DFT results

tetragonal AgAlO2(110) surface [No. 122], 8.7 Å film | DFT (r2SCAN) | ionization energy 6.09 eV
triclinic Al2AsIn2Sb3(010) surface [No. 1], 4.4 Å film | HSE12s | ionization energy 5.46 eV
PoBiBr [P3m1], sheet, 1 layer | MS0 (remark: doubtful) | ionization energy 5.34 eV
tetragonal Cd5S4Se(100) surface [No. 82], 4.6 Å film | DFT (PBEsol) | ionization energy 6.05 eV
monoclinic CaRb2Se4Zn2(010) surface [No. 12], 8.2 Å film | HISS | ionization energy 4.94 eV
orthorhombic AuCs3Ge4(100) surface [No. 59], 10.7 Å film | HISS | ionization energy 2.74 eV
monoclinic AsNa2Tl(010) surface [No. 11], 6.8 Å film | DFT (PBEsol) | ionization energy 3.62 eV
InAlSb2 [R3m], (11-20) surface, 4.5 Å film | DFT (r2SCAN) | ionization energy 5.21 eV
Ba3Bi4In2, (010) surface slab, about 7 Å thick (on the ordered crystal's own axes), with Ga for the outermost In | WC | ionization energy 3.41 eV
Hf5Se6Te4, sheet | BEEF-vdW | ionization energy 5.17 eV
orthorhombic BrF3PdRb2(110) surface [No. 38], 9.0 Å film | HISS (remark: doubtful: the cells may differ in a second way, such as a distortion that only some of them made, so their differences needn't come from the stated change) | ionization energy 6.39 eV
tetragonal BaBiFMg(100) surface [No. 129], 11.6 Å film | PBEsol+D3 | ionization energy 2.96 eV